DFT results

Q: What does LAK with a full core hole on r²SCAN geometries give for an O atom (neighbours Ga at 1.95 Å (which has 3 O), Ga at 1.97 Å (5 O), Ga at 2.00 Å (4 O), Ga at 2.10 Å (5 O); 2.22 Å from the defect) at an O vacancy (charge 0; the missing O was bonded to 3 Ga; nearest metals Ga at 1.6 Å, Ga at 1.6 Å, Ga at 1.9 Å, Ga at 3.4 Å and Ga at 3.5 Å) in amorphous Ga2O3 (1 eV smearing, energy calibration from the experimental ZnO peak position) (remark: not checked against measurements; a learned potential made the glass)?
A: The O K-edge σ_abs at peak 1 of 4 is 1.01 Mb, the O K-edge XAS intensity at the top of peak 2 of 4 (as a cross section) is 1.05 Mb, the maximum cross-section of the 3rd of 4 peaks in the O K-edge absorption spectrum is 0.70 Mb and the photoabsorption cross-section σ at O K-edge peak 4 of 4 is 0.64 Mb.

Task: estimate the r²SCAN with a full core hole result for an O atom (of a hydroxyl; neighbours Ga at 1.89 Å (which has 5 O), In at 2.08 Å (5 O); H at 1.013 Å; 1.01 Å from the defect) at interstitial H (charge +1; as a hydroxyl; nearest metals Ga at 2.5 Å, In at 2.6 Å, In at 2.7 Å, In at 2.9 Å and Ga at 2.9 Å) in amorphous InGaZnO4 (1 eV smearing, energy calibration from the experimental ZnO peak position) (remark: not checked against measurements; a learned potential made the glass; includes a lasting rearrangement of the glass).
Answer: O K-edge σ_abs at peak 1 of 3 0.84 Mb, O K-edge XAS intensity at the top of peak 2 of 3 (as a cross section) 1.17 Mb and maximum cross-section of the 3rd of 3 peaks in the O K-edge absorption spectrum 0.44 Mb

Task: estimate the r²SCAN with half a core hole result for an O atom (neighbours Ga at 1.88 Å (which has 4 O), Zn at 2.04 Å (3 O), In at 2.12 Å (5 O), Zn at 2.15 Å (5 O); 2.56 Å from the defect) at an O vacancy (charge 0; the missing O was bonded to 2 In and 2 Zn; nearest metals In at 1.8 Å, Zn at 2.0 Å, Zn at 2.1 Å, In at 2.4 Å and Zn at 3.2 Å) in amorphous oxide with a metal composition of In:Ga:Zn = 3:1:1 (1 eV smearing, energy calibration from the experimental ZnO peak position) (remark: not checked against measurements; a learned potential made the glass).
Answer: O K-edge σ_abs at peak 1 of 2 1.13 Mb and O K-edge XAS intensity at the top of peak 2 of 2 (as a cross section) 1.13 Mb

Q: What does r²SCAN with half a core hole give for an O atom (neighbours Ga at 1.85 Å (which has 5 O), In at 2.02 Å (6 O), In at 2.22 Å (6 O)) in amorphous In-Ga-O with In:Ga = 1:1 (quenched structure 2, no defects, broadening of 1 eV, energy axis shifted so the ZnO peak matches experiment) (remark: not checked against measurements; a learned potential made the glass)?
A: The O K-edge σ_abs at peak 1 of 5 is 0.75 Mb, the O K-edge XAS intensity at the top of peak 2 of 5 (as a cross section) is 1.04 Mb, the maximum cross-section of the 3rd of 5 peaks in the O K-edge absorption spectrum is 0.71 Mb, the photoabsorption cross-section σ at O K-edge peak 4 of 5 is 0.94 Mb and the photoabsorption cross-section σ at O K-edge peak 5 of 5 is 0.48 Mb.

Q: What does LAK with a full core hole on r²SCAN geometries give for an O atom (neighbours In at 2.09 Å (which has 5 O), In at 2.18 Å (6 O), In at 2.21 Å (5 O), Zn at 2.25 Å (4 O)) in amorphous In-Ga-Zn oxide (In:Ga:Zn = 5:1:6) (defect-free, quenched sample 3, rearranged to a lower form, 1 eV broadening, energy scale calibrated to ZnO's measured peak) (remark: not checked against measurements; a learned potential made the glass)?
A: The O K-edge σ_abs at peak 1 of 3 is 1.13 Mb, the O K-edge XAS intensity at the top of peak 2 of 3 (as a cross section) is 0.65 Mb and the maximum cross-section of the 3rd of 3 peaks in the O K-edge absorption spectrum is 0.37 Mb.

Task: estimate the r²SCAN with half a core hole result for an O atom (of a hydroxyl; neighbours Zn at 2.13 Å (which has 4 O), In at 2.17 Å (5 O), In at 2.39 Å (5 O); H at 1.018 Å; 1.02 Å from the defect) at interstitial H (charge +1; as a hydroxyl; nearest metals In at 2.5 Å, Zn at 2.5 Å, In at 2.7 Å, In at 2.7 Å and Zn at 2.7 Å) in amorphous oxide with a metal composition of In:Ga:Zn = 1:1:2 (1 eV smearing, energy calibration from the experimental ZnO peak position) (remark: not checked against measurements; a learned potential made the glass).
Answer: O K-edge σ_abs at peak 1 of 3 0.98 Mb, O K-edge XAS intensity at the top of peak 2 of 3 (as a cross section) 1.46 Mb and maximum cross-section of the 3rd of 3 peaks in the O K-edge absorption spectrum 0.47 Mb

Task: estimate the r²SCAN with half a core hole result for an O atom (neighbours In at 2.08 Å (which has 5 O), In at 2.10 Å (5 O), In at 2.21 Å (6 O), In at 2.29 Å (5 O)) in amorphous In-Zn-O with In:Zn = 1:1 (quenched structure 3, no defects, broadening of 1 eV, energy axis shifted so the ZnO peak matches experiment) (remark: not checked against measurements; a learned potential made the glass).
Answer: O K-edge σ_abs at peak 1 of 2 1.21 Mb and O K-edge XAS intensity at the top of peak 2 of 2 (as a cross section) 0.84 Mb

Task: estimate the r²SCAN with a full core hole result for an O atom (neighbours Ga at 1.82 Å (which has 4 O), Zn at 1.88 Å (4 O), In at 2.21 Å (6 O)) in amorphous oxide with a metal composition of In:Ga:Zn = 1:1:4 (quenched structure 2, no defects, broadening of 1 eV, energy axis shifted so the ZnO peak matches experiment) (remark: not checked against measurements; a learned potential made the glass).
Answer: O K-edge σ_abs at peak 1 of 2 1.15 Mb and O K-edge XAS intensity at the top of peak 2 of 2 (as a cross section) 0.41 Mb

Q: What does r²SCAN with a full core hole give for an O atom (neighbours In at 2.06 Å (which has 5 O), In at 2.07 Å (6 O), In at 2.13 Å (6 O)) in amorphous oxide with a metal composition of In:Ga:Zn = 4:1:1 (quenched structure 1, no defects, broadening of 1 eV, energy axis shifted so the ZnO peak matches experiment) (remark: not checked against measurements; a learned potential made the glass)?
A: The O K-edge σ_abs at peak 1 of 3 is 1.01 Mb, the O K-edge XAS intensity at the top of peak 2 of 3 (as a cross section) is 0.67 Mb and the maximum cross-section of the 3rd of 3 peaks in the O K-edge absorption spectrum is 0.62 Mb.

Q: What does LAK with a full core hole on r²SCAN geometries give for an O atom (neighbours Ga at 1.83 Å (which has 4 O), Zn at 1.92 Å (4 O), In at 2.17 Å (5 O), In at 2.63 Å (6 O); 2.9 Å from the defect) at an O vacancy (charge +2; the missing O was bonded to 2 In and 1 Ga; nearest metals In at 2.3 Å, Ga at 2.4 Å, In at 2.4 Å, In at 2.7 Å and Ga at 3.5 Å) in amorphous oxide with a metal composition of In:Ga:Zn = 2:1:1 (1 eV smearing, energy calibration from the experimental ZnO peak position) (remark: not checked against measurements; a learned potential made the glass; includes a lasting rearrangement of the glass)?
A: The O K-edge σ_abs at peak 1 of 3 is 0.90 Mb, the O K-edge XAS intensity at the top of peak 2 of 3 (as a cross section) is 0.91 Mb and the maximum cross-section of the 3rd of 3 peaks in the O K-edge absorption spectrum is 0.51 Mb.

Task: estimate the r²SCAN with half a core hole result for an O atom (neighbours Zn at 2.05 Å (which has 4 O), Zn at 2.05 Å (4 O), Zn at 2.13 Å (3 O), In at 2.16 Å (5 O); 1.91 Å from the defect) at an O vacancy (charge 0; the missing O was bonded to 1 In and 3 Zn; nearest metals Zn at 1.4 Å, Zn at 1.8 Å, In at 2.0 Å, Zn at 2.5 Å and Zn at 3.1 Å) in amorphous In-Zn-O with In:Zn = 1:3 (1 eV smearing, energy calibration from the experimental ZnO peak position) (remark: not checked against measurements; a learned potential made the glass; the structure isn't a minimum in HSE06).
Answer: O K-edge σ_abs at peak 1 of 3 1.29 Mb, O K-edge XAS intensity at the top of peak 2 of 3 (as a cross section) 0.82 Mb and maximum cross-section of the 3rd of 3 peaks in the O K-edge absorption spectrum 0.52 Mb

Q: What does r²SCAN with half a core hole give for an O atom (neighbours Ga at 1.82 Å (which has 4 O), Ga at 1.87 Å (5 O), Zn at 2.01 Å (5 O); 3.31 Å from the defect) at an O vacancy (charge +2; the missing O was bonded to 1 In, 1 Ga and 1 Zn; nearest metals In at 2.4 Å, Zn at 2.4 Å, Ga at 3.2 Å, Ga at 3.3 Å and In at 3.4 Å) in amorphous oxide with a metal composition of In:Ga:Zn = 1:3:2 (1 eV smearing, energy calibration from the experimental ZnO peak position) (remark: not checked against measurements; a learned potential made the glass; includes a lasting rearrangement of the glass)?
A: The O K-edge σ_abs at peak 1 of 3 is 0.92 Mb, the O K-edge XAS intensity at the top of peak 2 of 3 (as a cross section) is 0.99 Mb and the maximum cross-section of the 3rd of 3 peaks in the O K-edge absorption spectrum is 1.01 Mb.